Relaxed structures from a DFT study of the reaction CH3CH2I* → CH2CH2I* + H* on Ru(0001) precovered with 4.9 C2H5 per nm²

They can include metastable forms and reference structures, such as a clean host or a free molecule. Learned potentials proposed many of the starting structures, and made any amorphous part.

A slab (C10H25Ru64), relaxed in rev-vdW-DF2 with the first 32 atoms held:
99
Lattice="10.8425 0 0 -5.4212 9.3898 0 0 0 25" pbc="T T F"
Ru 0 1.565 6
Ru 2.711 1.565 6
Ru 5.421 1.565 6
Ru 8.132 1.565 6
Ru -1.355 3.912 6
Ru 1.355 3.912 6
Ru 4.066 3.912 6
Ru 6.777 3.912 6
Ru -2.711 6.26 6
Ru 0 6.26 6
Ru 2.711 6.26 6
Ru 5.421 6.26 6
Ru -4.066 8.607 6
Ru -1.355 8.607 6
Ru 1.355 8.607 6
Ru 4.066 8.607 6
Ru 1.355 0.783 8.138
Ru 4.066 0.783 8.138
Ru 6.777 0.783 8.138
Ru 9.487 0.783 8.138
Ru 0 3.13 8.138
Ru 2.711 3.13 8.138
Ru 5.421 3.13 8.138
Ru 8.132 3.13 8.138
Ru -1.355 5.477 8.138
Ru 1.355 5.477 8.138
Ru 4.066 5.477 8.138
Ru 6.777 5.477 8.138
Ru -2.711 7.825 8.138
Ru 0 7.825 8.138
Ru 2.711 7.825 8.138
Ru 5.421 7.825 8.138
Ru -2.722 6.25 10.242
Ru 2.703 6.275 10.249
Ru 1.352 8.592 10.248
Ru 0.019 1.551 10.289
Ru 2.71 1.569 10.278
Ru 5.434 1.573 10.268
Ru 8.143 1.555 10.297
Ru -1.357 3.904 10.266
Ru 1.378 3.924 10.262
Ru 4.079 3.899 10.274
Ru 6.779 3.903 10.258
Ru 5.436 6.237 10.251
Ru 0.021 6.259 10.254
Ru -4.048 8.619 10.281
Ru -1.35 8.598 10.274
Ru 4.05 8.616 10.266
Ru 4.077 0.773 12.332
Ru 6.777 0.772 12.343
Ru 2.727 3.133 12.332
Ru 8.118 3.119 12.317
Ru 0.017 3.164 12.318
Ru 5.462 3.16 12.321
Ru -1.391 5.5 12.303
Ru 4.067 5.465 12.318
Ru -2.721 7.802 12.33
Ru 5.4 7.814 12.285
Ru 1.299 0.784 12.395
Ru 9.512 0.811 12.364
Ru 1.34 5.435 12.377
Ru 6.824 5.459 12.374
Ru 2.768 7.76 12.376
Ru 0.019 7.898 12.367
C -2.864 6.116 14.083
C 3.948 7.099 14.062
C -0.06 9.242 14.084
H 4.517 0.656 14.187
H -1.76 5.786 14.198
H 4.146 5.963 14.198
H -2.778 7.258 14.237
H 5.029 7.507 14.153
H 6.3 0.506 14.257
C 0.352 0.887 14.347
H 0.041 3.813 14.306
C 0.927 4.529 14.301
H 10.076 0.641 14.36
H 2.6 3.061 14.504
H 0.368 1.933 14.681
H 0.503 5.376 14.871
C 2.077 3.879 15.069
H -4.41 8.364 15.249
H 2.852 4.607 15.34
H 7.353 4.495 15.39
C 7.322 5.594 15.375
H 6.265 5.893 15.437
C 3.306 7.509 15.398
H -1.236 8.01 15.443
C -0.227 8.442 15.39
H 3.066 8.582 15.412
C 1.015 0.053 15.451
H 0.493 7.618 15.45
H 2.069 0.357 15.561
H 2.375 6.95 15.551
H 1.729 3.385 15.997
H -3.004 5.973 16.276
H 3.975 7.294 16.252
H -0.09 9.086 16.277
H 0.515 0.215 16.425
